Simulation summary

## rhombohedral Po3As2 (space group R-3m)
HSE06+D3(BJ) results
calculated band-gap energy: 0.0 eV

## Sc2AlGaN4 (space group Pm), 2 + 2 superlattice
DFT-PBEsol results
photon energy at which the absorption coefficient reaches 10 μm⁻¹: 3.679 eV
optical reflectivity at a wavelength of 589 nm: 21.34 %
real part of the complex refractive index at 589 nm: 2.717
optical extinction coefficient at a wavelength of 589 nm: 0.000
real part of the complex refractive index at 193 nm: 2.213
optical extinction coefficient at a wavelength of 193 nm: 1.894